{"compound": "CdCaTe2 (cadmium calcium telluride)", "space_group": "P4/mmm", "method": "PET-OMAD-S (machine-learned potential)", "remark": "without LO-TO splitting", "maximum zone-center phonon frequency (no LO-TO splitting) [cm-1]": 191}
{"compound": "PbSn2SSe2", "space_group": "P-3m1", "method": "PET-MAD-S 1.6 (machine-learned potential)", "remark": "without LO-TO splitting", "maximum zone-center phonon frequency (no LO-TO splitting) [cm-1]": 179}
{"compound": "Y2LuFeO (yttrium lutetium iron oxide)", "space_group": "P4/mmm", "system": "at p = 15 GPa", "method": "PBEsol", "DOS within ~0.2 eV of E_F [states/eV per atom]": 1.020, "spin polarisation near the Fermi level [%]": -11.58, "maximum local spin moment [μ_B]": 2.227}
{"compound": "MoRu3 intermetallic", "space_group": "P6_3/mmc", "method": "MS0", "atomic volume [Å3/atom]": 13.9}
{"compound": "RhTeS2", "space_group": "C2/m", "system": "+1.6% biaxial strain in the (001) plane", "method": "HSE06", "DOS within ~0.2 eV of E_F [states/eV per atom]": 0.262, "mean carrier speed at the Fermi energy [10⁵ m/s]": 6.813}
{"compound": "CsLi2ScBr6", "space_group": "R-3", "method": "PET-MAD-S 1.6 (machine-learned potential)", "single-crystal elastic constant C44 [GPa]": 4.49, "Poisson's ratio ν_H in the Hill approximation": 0.282, "polycrystalline longitudinal sound velocity [km s⁻¹]": 2.675, "transverse sound velocity v_t of the polycrystalline aggregate [km s⁻¹]": 1.474, "Debye temperature from elastic constants [K]": 150.7}
{"compound": "FeMn3Al4 intermetallic", "space_group": "P4/mmm", "method": "PBEsol", "remark": "doubtful: it relaxed to a cell whose proportions differ from the given one's by over 8%", "DOS within ~0.2 eV of E_F [states/eV per atom]": 0.727, "spin polarisation near the Fermi level [%]": -41.52, "G_H [GPa]": 81.01, "VRH Young's modulus [GPa]": 207.0, "single-crystal elastic constant C11 [GPa]": 279.4, "single-crystal elastic constant C12 [GPa]": 96.14}
{"compound": "AsLaMgO", "space_group": "P4/nmm", "method": "HSE06", "calculated lowest direct bandgap [eV]": 1.949}
{"compound": "molybdenum tetraboride (MoB4)", "space_group": "P6_3/mmc", "method": "r2SCAN", "DOS within ~0.2 eV of E_F [states/eV per atom]": 0.125, "G_H [GPa]": 225.5, "VRH Young's modulus [GPa]": 536.9, "single-crystal elastic constant C11 [GPa]": 538.8, "single-crystal elastic constant C12 [GPa]": 117.1, "single-crystal elastic constant C13 [GPa]": 105.4}
{"compound": "Rh10SnPb intermetallic", "space_group": "C2/m", "system": "+2% [100] uniaxial strain", "method": "r2SCAN", "DOS within ~0.4 eV of E_F [states/eV per atom]": 1.200, "E_strain [meV per atom]": 3.840, "longitudinal stress in uniaxial tension (+) or compression (−) [GPa]": 3.900}
{"compound": "RuPb2 intermetallic", "space_group": "I4/mcm", "system": "at p = 6 GPa", "method": "HSE06", "DOS within ~0.2 eV of E_F [states/eV per atom]": 0.499}
{"compound": "N2SSc3", "space_group": "Immm", "method": "HSE06", "ΔE_f [eV/atom]": -1.94}
{"compound": "hcp manganese", "space_group": "P6_3/mmc", "experiment": "Mn (cubic): Young's modulus 198 GPa; Mn (α, I-43m): shear modulus 79.5 GPa", "method": "r2SCAN", "DOS within ~0.2 eV of E_F [states/eV per atom]": 1.318, "mean carrier speed at the Fermi energy [10⁵ m/s]": 3.237, "G_H [GPa]": 108.8, "VRH Young's modulus [GPa]": 292.3, "single-crystal elastic constant C11 [GPa]": 458.3, "single-crystal elastic constant C12 [GPa]": 293.2}
{"compound": "CrFeSe2 (chromium iron selenide)", "space_group": "P-4m2", "method": "rVV10", "remark": "not the ground state", "DOS within ~0.2 eV of E_F [states/eV per atom]": 0.485, "mean carrier speed at the Fermi energy [10⁵ m/s]": 2.860, "spin polarisation near the Fermi level [%]": 12.53, "G_H [GPa]": 23.41, "VRH Young's modulus [GPa]": 59.34, "single-crystal elastic constant C11 [GPa]": 97.04}
{"compound": "InGa2P3 (indium gallium phosphide)", "space_group": "P3m1", "system": "ε_biax = -1.6% in the (0001) plane", "method": "SG4", "E_strain [meV per atom]": 6.136, "⟨σ_∥⟩ (tension positive) [GPa]": -2.800}
{"compound": "BrTeY", "space_group": "Pmmn", "system": "under biaxial strain of +2% in the (001) plane, other dimensions fixed", "method": "LDA", "remark": "without LO-TO splitting", "maximum zone-center phonon frequency (no LO-TO splitting) [cm-1]": 198}